Simulation summary

compound & case & functional & remark & core-level Bi 4f binding-energy shift (relative to Bi on Si's site at charge +1) [eV] & initial-state part of the Bi 4f shift (relative to Bi on Si's site at charge +1) [eV] & final-state (screening) part of the Bi 4f shift (relative to Bi on Si's site at charge +1) [eV] \\
\hline
silicon & sulfur on a lattice site neighboring bismuth on a lattice site, charge +1, atom: Bi with 3 Si at 2.63 Å and 1 S at 3.16 Å, part of the defect & r2SCAN ΔSCF & such values missed their lab check, which had only other elements; one k-point can split like atoms by about 0.3 eV; the frozen core may make Bi's shifts too large & -0.77 & -0.77 & 0.00 \\